* Pt7Pd2 [P-31m]: HSE density of states within about 0.2 eV of the Fermi level 1.383 states/eV per atom
* (101)-oriented tetragonal Ca2LaAu2 surface [P4/mbm], 7.6 Å thick layer: HISS density of states within about 0.2 eV of the Fermi level 0.625 states/eV per atom
* (101)-oriented tetragonal CaCu4Zn2 surface [I4/mmm], 11.7 Å thick layer: r²SCAN (remark: doubtful) density of states within about 0.2 eV of the Fermi level 0.298 states/eV per atom
* (100)-oriented tetragonal HfTaAu surface [P4/nmm], 10.3 Å thick layer: HSE density of states within about 0.2 eV of the Fermi level 0.583 states/eV per atom
* (110)-oriented tetragonal V2Ir3Zn surface [P4/mmm], 7.9 Å thick layer: HSEsol density of states within about 0.2 eV of the Fermi level 0.707 states/eV per atom
* InSn2, (001)-oriented slab, thickness of about 7 Å, with substitution of the outermost Sn by Si: sX-LDA (remark: doubtful) density of states within about 0.2 eV of the Fermi level 0.428 states/eV per atom
* (10-11)-oriented rhombohedral AgCu8 surface [R-3], 11.3 Å thick layer: HSE density of states within about 0.2 eV of the Fermi level 0.230 states/eV per atom
* Hf2MoPtSi2 [Pmn21], (010) surface, 13.4 Å film: HSE density of states within about 0.2 eV of the Fermi level 0.359 states/eV per atom
* (010)-oriented orthorhombic Sc3As2 surface [Pnma], 5.8 Å thick layer: HISS density of states within about 0.2 eV of the Fermi level 0.667 states/eV per atom
* (101)-oriented tetragonal Pd3Al surface [I4/mcm], 8.9 Å thick layer: r²SCAN density of states within about 0.2 eV of the Fermi level 0.383 states/eV per atom
* trigonal PtCoGe [P3m1]: LDA density of states within about 0.2 eV of the Fermi level 0.751 states/eV per atom, largest spin moment on one atom 0.000 μB
* MnFeAl2, (110)-oriented slab, roughly 8 angstroms thick: r²SCAN density of states within about 0.2 eV of the Fermi level 0.514 states/eV per atom, spin polarisation near the Fermi level -27.85 %, largest spin moment on one atom 3.423 μB
* (11-20)-oriented trigonal Fe2CoNi3 surface [P-3m1], 7.4 Å thick layer: HSE (remark: doubtful: the cells may be in different spin or electronic states, so their differences needn't come from the stated change) density of states within about 0.2 eV of the Fermi level 0.250 states/eV per atom, spin polarisation near the Fermi level 10.52 %, largest spin moment on one atom 3.423 μB
* (110)-oriented cubic ScZrRuCo surface [F-43m], 6.7 Å thick layer: HSE (remark: doubtful) density of states within about 0.2 eV of the Fermi level 0.637 states/eV per atom
* (100)-oriented ZrSi2-type HfGe2 surface, 9.5 Å thick layer: WC density of states within about 0.2 eV of the Fermi level 0.528 states/eV per atom
* (110)-oriented tetragonal MgY2Sc surface [P4/mmm], 12.4 Å thick layer: r²SCAN density of states within about 0.2 eV of the Fermi level 1.545 states/eV per atom
* (001)-oriented orthorhombic MnPt3Cu surface [Cmcm], 5.8 Å thick layer: r²SCAN+rVV10 (remark: not the ground state) density of states within about 0.2 eV of the Fermi level 0.734 states/eV per atom, spin polarisation near the Fermi level 10.52 %, largest spin moment on one atom 4.356 μB
* cubic HoIn3 [Pm-3m]: GGA-PBEsol density of states within about 0.2 eV of the Fermi level 2.129 states/eV per atom, mean Fermi velocity 1.767 10⁵ m/s, spin polarisation near the Fermi level -76.38 %, largest spin moment on one atom 3.598 μB [lab value: ordered moment = 9 μB (for Ho, 4.2 K)]
* Sc4NiCu2Ga [R-3m], (11-20) surface, 4.5 Å film: r²SCAN density of states within about 0.2 eV of the Fermi level 0.941 states/eV per atom
* Zr2Ir6B [Fm-3m], (111) surface, 13.9 Å film: r²SCAN density of states within about 0.2 eV of the Fermi level 0.437 states/eV per atom
* Ru2Al3 [I4/mmm]: mTASK density of states within about 0.2 eV of the Fermi level 0.211 states/eV per atom
* (100)-oriented orthorhombic Ti5Ge surface [Cmmm], 7.8 Å thick layer: r²SCAN+SOC density of states within about 0.2 eV of the Fermi level 1.151 states/eV per atom
* (100)-oriented tetragonal Zr2AuAg surface [I4/mmm], 10.6 Å thick layer: r²SCAN density of states within about 0.2 eV of the Fermi level 1.194 states/eV per atom
* (001)-oriented tetragonal WCr surface [P4/nmm], 6.0 Å thick layer: MS-PBEl density of states within about 0.2 eV of the Fermi level 1.243 states/eV per atom
* (010)-oriented orthorhombic Au3Sb2 surface [Pbam], 12.6 Å thick layer: MVS (remark: doubtful) density of states within about 0.2 eV of the Fermi level 0.341 states/eV per atom
* monoclinic SnMoSe3Te [Pm], freestanding sheet, number of layers: 1: MVS density of states within about 0.2 eV of the Fermi level 0.347 states/eV per atom
* (100)-oriented orthorhombic Pd3Se2 surface [Cmcm], 5.4 Å thick layer: r²SCAN (remark: doubtful) density of states within about 0.2 eV of the Fermi level 0.431 states/eV per atom
* (10-11)-oriented rhombohedral Ca4Se3 surface [R-3m], 7.1 Å thick layer: r²SCAN (remark: doubtful) density of states within about 0.2 eV of the Fermi level 0.438 states/eV per atom
* (101)-oriented tetragonal Ti2Co2Cu surface [P4/mbm], 10.5 Å thick layer: HSE density of states within about 0.2 eV of the Fermi level 0.432 states/eV per atom
* Sc2Hf3N4 [P-3m1]: r²SCAN+SOC density of states within about 0.2 eV of the Fermi level 0.300 states/eV per atom
* (110)-oriented L21 ScCu2Al surface, 4.3 Å thick layer: LDA (VWN) density of states within about 0.2 eV of the Fermi level 0.527 states/eV per atom
* TiMo3 [Cmmm]: WC+SOC density of states within about 0.2 eV of the Fermi level 0.896 states/eV per atom, mean Fermi velocity 4.323 10⁵ m/s